{"compound": "clean W(110)", "system": "reaction MoO2(acac)2 → MoO(acac)2* + O* (MoO2(acac)2 = bis(acetylacetonato)dioxomolybdenum) at a full inhibitor layer of acetylacetone (enol) (bound by Hacac → C5H7O2* + ½ H2; 2.7 per nm²), 1.48 nm² cell", "method": "r²SCAN+rVV10", "remark": "not checked against measurements; from a constrained structure, not a true saddle; other bonds change too; the inhibitors move aside, over an unknown barrier; the top may be a constrained point on the way into the layer", "transition-state energy relative to the separated reactants [eV]": -0.06, "ΔETS = ETS(with inhibitor) − ETS(without inhibitor), best site on each surface [eV]": 6.20}
{"compound": "amorphous HfO₂ with 6.7 × 10¹⁴ F atoms/cm²", "system": "reaction [C4H9S]* + MoCl5 → Cl* + [C4H9S]MoCl4 at a full inhibitor layer of butanethiol (bound by BuSH + F* → C4H9S* + HF; 4.2 per nm²), less one molecule per cell,, 1.19 nm² cell", "method": "r²SCAN+rVV10", "remark": "not checked against measurements; from a constrained structure, not a true saddle; one patch of a glass that a learned potential made; the slab has a lower form; the top may be a constrained point on the way into the layer", "transition-state energy relative to the separated reactants [eV]": -0.48}
{"compound": "clean Cu(111)", "system": "reaction Ru(PhEt)(Et-chd) → Ru(PhEt)* + Et-chd* (Ru(PhEt)(Et-chd) = (1-ethyl-1,4-cyclohexadiene)(ethylbenzene)ruthenium) at a full inhibitor layer of pyridine (bound by pyridine → C5H4N* + ½ H2; 4.7 per nm²), less one molecule per cell,, 1.48 nm² cell", "method": "r²SCAN+rVV10", "remark": "not checked against measurements; a higher saddle may lie on the way; a spectator ligand has slipped on or left its metal; from a constrained structure, not a true saddle; the inhibitors move aside, over an unknown barrier", "transition-state energy relative to the separated reactants [eV]": 2.36, "activation energy Ea referenced to the adsorbed state [eV]": 3.29, "ΔETS = ETS(with inhibitor) − ETS(without inhibitor), best site on each surface [eV]": 2.64}
{"compound": "methylated a-SiO₂ (SiOCH model) with 2.8 Si-CH₃ and 1.4 OH per nm²", "system": "reaction O-H* + Ru(EtCp)2 → O-Ru(EtCp)* + EtCpH (Ru(EtCp)2 = bis(ethylcyclopentadienyl)ruthenium) at a full inhibitor layer of (3-aminopropyl)triethoxysilane (bound by APTES + H* → SiC7H18NO2* + C2H6O; 0.7 per nm²), 1.45 nm² cell", "method": "ωB97M-V//r²SCAN+rVV10", "remark": "not checked against measurements; one patch of a glass that a learned potential made; the slab may have a lower form", "transition-state energy relative to the separated reactants [eV]": 2.12, "activation energy Ea referenced to the adsorbed state [eV]": 3.07, "ΔETS = ETS(with inhibitor) − ETS(without inhibitor), best site on each surface [eV]": 0.68, "final-state energy with products adsorbed, relative to reactants at infinite separation [eV]": 1.30, "ΔEr for non-interacting reactants going to non-interacting products [eV]": 2.63}
{"compound": "clean TiN(100)", "system": "reaction Mo(CO)6 → Mo(CO)5* + CO* at a full inhibitor layer of ethanol (bound by EtOH → C2H5O* + ½ H2; 6.7 per nm²), 1.78 nm² cell", "method": "r²SCAN+rVV10", "remark": "not checked against measurements; from a constrained structure, not a true saddle", "transition-state energy relative to the separated reactants [eV]": 1.51, "ΔETS = ETS(with inhibitor) − ETS(without inhibitor), best site on each surface [eV]": 2.60}
{"compound": "clean Ru(0001)", "system": "reaction [C6H17N2Si]* + Ru(acac)2(CO)2 → [C6H17N2Si]Ru(acac)2(CO)* + CO (Ru(acac)2(CO)2 = bis(acetylacetonato)dicarbonylruthenium) at a full inhibitor layer of bis(dimethylamino)dimethylsilane (bound by SiMe2(NMe2)2 → SiC6H17N2* + ½ H2; 1.9 per nm²), 1.57 nm² cell", "method": "r²SCAN+rVV10", "remark": "not checked against measurements; from a constrained structure, not a true saddle", "transition-state energy relative to the separated reactants [eV]": 1.32, "activation energy Ea referenced to the adsorbed state [eV]": 2.09}